PET-OMat-S (machine-learned potential) run on HoFe2Sn2 intermetallic (I4/mmm, tetragonal) finished: formation energy per atom = -0.1 eV/atom